First-principles data

## Si(110), with one H on each top Si atom, reaction Si-H* + MoO2Cl2 → Si-Cl* + MoHO2Cl, 1.25 nm² cell
r2SCAN+rVV10 results
Si–Cl separation at the saddle point for the bond that forms: 2.51 Å
Mo–H separation at the saddle point for the bond that forms: 1.85 Å
dTS(Si–H) of the bond cleaved in the reaction: 1.81 Å
lower bound on the saddle-point imaginary frequency: 122 cm^-1

## Si0.5Ge0.5(100)-(2×1), with one Cl on each dimer atom, reaction Cl* + SiHCl3 → H* + SiCl4, 1.22 nm² cell
r2SCAN+rVV10 results
remark: one random arrangement of the alloy
Si–Cl separation at the saddle point for the bond that forms: 2.32 Å
H–Ge separation at the saddle point for the bond that forms: 1.75 Å
dTS(Si–H) of the bond cleaved in the reaction: 1.66 Å
dTS(Cl–Ge) of the bond cleaved in the reaction: 2.61 Å
lower bound on the saddle-point imaginary frequency: 165 cm^-1
ZPE contribution to the energy of the transition state measured from the separated reactants: -0.03 eV

## α-cristobalite SiO2(101) slab terminated with F at an areal density of 4.9 nm⁻², etch step (*O)2SiF2 + HCl(g) → (*O)SiClF2 + *OH (HCl breaking the Si-O back bond; once the site has reacted with 1 HF), lateral cell size: 1.63 nm²
r2SCAN+rVV10 results
Si-Cl distance at the transition state (a bond that the reaction forms): 2.42 Å
O-H distance at the transition state (a bond that the reaction forms): 1.15 Å
scissile Cl–H bond length in the transition structure: 1.60 Å
scissile Si–O bond length in the transition structure: 1.77 Å
lower limit on the imaginary-mode frequency νi at the saddle point: 429 cm^-1